Simulation summary

tetragonal SrCaCu₂Cl₈ (space group I422, tetragonal); r²SCAN; reflectance at 589 nm 11.78 %; refractive index at 589 nm 1.986; extinction coefficient at 589 nm 0.297; refractive index at 193 nm 2.350; extinction coefficient at 193 nm 0.226
Zr2Sb (space group I4/mmm), (100) surface, 4.1 Å film; r²SCAN; mean distance to the nearest neighbour 2.938 Å; distance between the film's outermost nuclei 2.858 Å; shortest distance between two atoms 2.904 Å